TiAlMoNi (space group Cmm2) was studied in MACE-MPA-0 (machine-learned potential) (remark: doubtful: the cell is unstable against strain in DFT), where its B0 equals 158 GPa.